Calculated properties

* thermal ALD Ru on Ru(0001), pulse sequence Ru(CH₂CHCHCH₂)(CO)₃ → HI → H₂, doses: 10 Pa for 2 s then 100 Pa for 10 s then 100 Pa for 10 s, with 5 s purges: a mean-field microkinetic model on rev-vdW-DF2 (worse than guessing on published processes) (remark: this model missed its lab check; the precursor already loosens a ligand as it lands; the model has no sink for the precursor's carbon, so any that stays limits growth; no growth of Ru, with solid C favoured; that may be false, as this functional puts deposition too far uphill) net Ru growth per cycle (300 °C) 0.052 atoms/nm²